Simulation summary

o-HfO2 (No. 29), N substituting for O neighboring Zr substituting for Hf, q = 0, S = 1/2, 3-fold coordinated O site with a mean Hf–O distance of 2.10 Å, approximate C1 symmetry | hybrid DFT (HSE06) (remark: the electron may be partly the host's own) | spin population summed over all Hf atoms: -0.01 electrons | spin population summed over all N atoms: 0.84 electrons | spin population summed over all O atoms: 0.17 electrons | spin population summed over all Zr atoms: -0.01 electrons